the (010) orthorhombic AgSbS2 surface (Pnma) (9.6 Å film) was studied in PBEsol, where its E_surf equals 0.27 J/m^2.
Within HSE06, the (11-20) trigonal WNbTa2C2 surface (P3m1) (9.3 Å film) (remark: doubtful: it includes the strain energy of another functional's geometry) is found to have an E_surf of 3.76 J/m^2.
Within PBEsol, the (110) tetragonal Pd3Sc2Y surface (P4/mmm) (7.1 Å film) is found to have an E_surf of 1.24 J/m^2.
As measured, TiO2 (rutile, P42/mnm) has a mean surface energy of 2.2 J/m² (surface enthalpy). Within r2SCAN, the (100) ramsdellite TiO2 surface (9.4 Å film) is found to have an E_surf of 0.68 J/m^2.
Within MACE-MPA-0 (machine-learned potential), the (110) cubic Mo2WNb surface (F-43m) (9.0 Å film) is found to have an E_surf of 2.84 J/m^2.
the (010) orthorhombic NiRhNb surface (Amm2) (5.4 Å film) was studied in PBEsol (remark: doubtful: the cell's symmetry or starting geometry may have kept it from a lower structure), where its E_surf equals 2.87 J/m^2.
Within BLYP, the (001) tetragonal Ni4Mg2C surface (I41/amd) (5.6 Å film) (remark: doubtful: it includes the strain energy of another functional's geometry) is found to have an E_surf of 1.17 J/m^2.
Within HSE06, the (110) monoclinic ZrCs2Cl4Br2 surface (C2/m) (12.7 Å film) is found to have an E_surf of 0.09 J/m^2.
the (001) tetragonal Nb2Ta surface (I4/mmm) (14.8 Å film) was studied in rev-vdW-DF2 (remark: doubtful: it includes the strain energy of another functional's geometry), where its E_surf equals 2.58 J/m^2.
The (100) surface of ScTaCo2Bi2 (Pmn21) (6.4 Å film) was studied in PBEsol, where its E_surf equals 1.66 J/m^2.
the (110) monoclinic Nb2Ta2Ti surface (C2/m) (4.3 Å film) was studied in PBEsol, where its E_surf equals 2.62 J/m^2.
the (100) tetragonal Fe4ScAs2 surface (P42/mnm) (3.5 Å film) was studied in r2SCAN (remark: doubtful), where its E_surf equals 1.53 J/m^2.